Calculated properties

YScGa₄N₆ (Cm, no. 8), biaxial ε∥ = +0.8%, (100) plane | r²SCAN | effective mass of electrons 0.44 m_e
tetragonal Sr₂MgWO₆, (001) in-plane biaxial strain of -3%, no out-of-plane cell relaxation | r²SCAN (remark: doubtful) | effective mass of electrons 1.22 m_e
ordered K₀.₅Na₀.₅NbO₃ (R3, no. 146) | PBEsol | effective mass of electrons 0.66 m_e
SnBr₄ (P2₁/c, no. 14), at a pressure of 4 GPa | LDA | effective mass of electrons 0.35 m_e